Relaxed structures from a DFT study of these cases:
- solid Fe(hfac)2; molecular crystal, an ordered model of a disordered crystal
- gaseous Fe(hfac)2; an ordered model of a disordered crystal

They can include metastable forms, forms that only their symmetry keeps from distorting, and reference structures, such as a clean host or a free molecule. Many lattices were held, and may come from another functional.

The crystal (FeC10H2O4F12, net moment 16 μB), relaxed in rev-vdW-DF2 with the lattice free:
{"group": "C2/c", "cell": {"a": 20.19, "b": 7.512, "c": 20.62, "beta": 110.04}, "sites": [["C", "8f", 0.0073, 0.2281, 0.4111], ["C", "8f", 0.0407, 0.1089, 0.1318], ["C", "8f", 0.0518, 0.3333, 0.3878], ["C", "8f", 0.0875, 0.0012, 0.6022], ["C", "8f", 0.1006, 0.467, 0.4382], ["C", "8f", 0.1283, 0.3604, 0.7487], ["C", "8f", 0.144, 0.1391, 0.8397], ["C", "8f", 0.1635, 0.4999, 0.7168], ["C", "8f", 0.1713, 0.2633, 0.8054], ["C", "8f", 0.1949, 0.0397, 0.9019], ["F", "8f", 0.0642, 0.1733, 0.5923], ["F", "8f", 0.0712, 0.3665, 0.9262], ["F", "8f", 0.0876, 0.0622, 0.0406], ["F", "8f", 0.1108, 0.4254, 0.505], ["F", "8f", 0.1265, 0.4728, 0.1491], ["F", "8f", 0.1553, 0.0048, 0.6462], ["F", "8f", 0.1643, 0.4763, 0.4302], ["F", "8f", 0.1677, 0.3405, 0.2499], ["F", "8f", 0.1688, 0.0302, 0.9543], ["F", "8f", 0.2046, 0.1305, 0.3839], ["F", "8f", 0.2302, 0.4522, 0.7224], ["F", "8f", 0.241, 0.3802, 0.0738], ["Fe", "4e", 0, 0.1896, 0.25], ["Fe", "4e", 0, 0.1944, 0.75], ["H", "8f", 0.0096, 0.242, 0.4643], ["H", "8f", 0.2278, 0.2881, 0.8241], ["O", "8f", 0.0505, 0.0756, 0.1957], ["O", "8f", 0.0549, 0.336, 0.3269], ["O", "8f", 0.0613, 0.3515, 0.7213], ["O", "8f", 0.079, 0.0937, 0.8246]]}

A free molecule (10 C, 12 F, 1 Fe, 2 H and 4 O atoms, net moment 4 μB), relaxed in rev-vdW-DF2:
29
pbc="F F F"
H -2.035 2.398 3.025
H 2.035 -2.398 -3.025
F -0.467 4.156 3.215
F 0.42 4.446 1.225
F 1.534 3.359 2.776
F -3.945 1.042 3.343
F -3.308 -1.043 3.068
F -4.383 -0.002 1.46
F 3.332 -3.765 -1.598
F 2.151 -4.095 0.226
F 3.79 -2.632 0.228
F 0.737 0.692 -4.519
F -0.941 -0.725 -4.465
F 1.08 -1.433 -4.96
O 0.411 1.658 0.873
O -1.646 -0.203 0.964
O 1.279 -1.427 0.081
O -0.044 -0.028 -1.918
C -1.528 1.801 2.272
C 1.528 -1.801 -2.272
C -0.306 2.247 1.759
C -2.116 0.607 1.842
C 1.792 -2.044 -0.921
C 0.63 -0.81 -2.681
C 0.296 3.567 2.255
C -3.454 0.153 2.439
C 2.779 -3.147 -0.519
C 0.378 -0.573 -4.175
Fe 0 0 0

A free molecule (10 C, 12 F, 1 Fe, 2 H and 4 O atoms, net moment 4 μB), relaxed in rev-vdW-DF2:
29
pbc="F F F"
H 2.538 2.706 2.297
H -2.507 -2.73 -2.303
F 3.72 1.096 3.565
F 3.833 -0.772 2.414
F 2.307 -0.535 3.977
F 1.79 4.764 1.413
F -0.322 4.544 0.848
F 1.245 4.422 -0.687
F -3.713 -2.536 1.165
F -4.41 -2.763 -0.906
F -4.561 -0.813 0.097
F 1.046 -2.956 -3.358
F 0.093 -1.299 -4.442
F -1.016 -3.163 -4.089
O 1.309 -0.256 1.363
O 0.199 1.92 0.044
O -1.774 -0.716 0.261
O 0.222 -0.913 -1.659
C 1.9 2.036 1.727
C -1.888 -2.046 -1.729
C 1.992 0.659 1.948
C 1.009 2.575 0.794
C -2.381 -1.527 -0.529
C -0.621 -1.706 -2.214
C 2.978 0.114 2.989
C 0.936 4.094 0.595
C -3.783 -1.919 -0.044
C -0.125 -2.293 -3.541
Fe -0.018 0.014 0.003
